First-principles data

Crystal	Space group	Case	Functional	Mean transverse electron mobility (⊥ to the loading axis, 300 K) [cm2/V·s]	Orientation-averaged mobility of holes at 300 K [cm2/V·s]	Hole mobility along the stress direction at 300 K [cm2/V·s]	Mean hole mobility transverse to the applied stress at 300 K [cm2/V·s]	lab value
ordered Ga₀.₅Al₀.₅N	R3m, rhombohedral	uniaxial strain ∥ [112̄0]: -1%	PBEsol on HSE06 bands + SOC	1422	92.48	203.9	36.76	Ga0.5Al0.5N (alloy, P63mc): electron mobility 74 cm²/(V s) (film, 4.4e+18 carriers per cm³, n-type, Si-In co-doped); Ga0.5Al0.5N (alloy, wurtzite, P63mc): hole mobility 2.7 cm²/(V s) (film, 2.2e+17 carriers per cm³, p-type, Mg-doped, on AlN/sapphire template)